Calculated properties

Compound, Space group, Case, Functional, Average nearest-neighbour interatomic distance [Å], Separation of the film's two opposite outermost atomic planes [Å], Minimum nearest-neighbour distance [Å]
Al2NP(11-20) slab, P3m1, slab thickness = 3.5 Å, PBE, 1.919, 2.778, 1.787
CdZnSSe, R3m, "(11-20) surface, 10.0 Å film", r2SCAN, 2.425, 9.162, 2.249
Ti2N, I41/amd, "(001) surface, 8.7 Å film", LDA, 2.025, 6.749, 1.996
zinc blende InP(110) slab, F-43m, slab thickness = 12.5 Å, PBEsol, 2.524, 10.87, 2.509